BaCeCl$_{3}$F$_{3}$ [P$\bar{6}$] / r²SCAN / electronic permittivity by r2SCAN 4.23
K2NaInP2 [Ibam] / r²SCAN / electronic permittivity by r2SCAN 5.84
SrMg$_{2}$Sb$_{2}$ [P$\bar{3}$m1] / r²SCAN / electronic permittivity by r2SCAN 8.46
LiYSe$_{2}$ [R3m] / r²SCAN / electronic permittivity by r2SCAN 5.47